ZnCrAlS4 (Imma), neutral Al-on-Zn antisite, 28-atom cell by TASK → total spin magnetic moment of the cell 13 μ_B, maximum site-projected spin moment 3.172 μ_B
monoclinic aluminum orthoniobate (C2/m), Cd-on-Nb substitution, dopant: Cd, 25% by OFR2 → total spin magnetic moment of the cell 3 μ_B, maximum site-projected spin moment 0.930 μ_B
ZrHf2S3Se3 (R3), Mo-on-Zr substitution, substituted fraction x = 1/4 by rVV10 → total spin magnetic moment of the cell 2.003 μ_B, maximum site-projected spin moment 1.479 μ_B
Ca2AsH (Cmcm), neutral H vacancy, 32-site supercell by SCAN+rVV10 → total spin magnetic moment of the cell 1 μ_B, maximum site-projected spin moment 0.052 μ_B
AlNa3As2 (Ibam), neutral As vacancy, 48-site supercell by DFT (PBEsol) → total spin magnetic moment of the cell 1 μ_B, maximum site-projected spin moment 0.052 μ_B
wurtz-stannite CZSiS, Nb-on-Si substitution, substituted fraction x = 1/4 by TM → total spin magnetic moment of the cell 0.999 μ_B, maximum site-projected spin moment 0.679 μ_B
wurtzite carborundum, Ir-on-Si substitution, dopant: Ir, 6.25% by LMBJ → total spin magnetic moment of the cell 1 μ_B, maximum site-projected spin moment 0.416 μ_B
Nb2SnBaO8 (P-1), neutral Nb vacancy, 36-site supercell by DFT (PBEsol) → total spin magnetic moment of the cell 1 μ_B, maximum site-projected spin moment 0.273 μ_B